Cs3 H2 I3 (P1̄, triclinic) was studied in HSE06, where its calculated smallest direct gap equals 4.91 eV, its calculated E_gap with SO coupling equals 4.64 eV and its calculated minimum direct band gap with spin-orbit coupling equals 4.67 eV.
Ag1 Bi1 Cl6 Tl2 (P2₁/c, monoclinic) was studied in r²SCAN+rVV10, where its calculated smallest direct gap equals 3.12 eV and its calculated E_gap with SO coupling equals 1.88 eV.